First-principles data

compound  symmetry  system  method  net spin on the atom (in its Voronoi cell) [electrons]
3C-SiC  F$\bar{4}$3m  v$_{\mathrm{Si}}$–P$_{\mathrm{Si}}$ complex, 3C polytype, charge 0, spin 3/2, about Cs symmetry, nucleus: Si with 4 C at 1.84 to 1.90 Å, 3.72 Å from the atom with the most spin, mean of 2 alike  r2SCAN on HSE06 geometries  0.005